Fe2CoNi in Pmma (+3% biaxial strain in the (010) plane, other dimensions held) was studied in DFT (PBEsol), where its mean distance to the nearest neighbour equals 2.504 Å, its shortest distance from Fe to its first shell of neighbours equals 2.501 Å and its longest distance from Fe to its first shell of neighbours equals 2.569 Å.

Within GW (G₀W₀@PBEsol), GeSiO4 in Cmmm (-0.5% biaxial strain in the (100) plane) is found to have a calculated smallest direct gap of 5.251 eV.